First-principles data

| Crystal | Symmetry | Method | Result |
|---|---|---|---|
| Cu3PSb | P-6m2 | PBE+D3 | computed energy band gap 0.00 eV |
| Sr6GaAs5 | P63/mcm | PBEsol | formation energy per atom -1.03 eV per atom |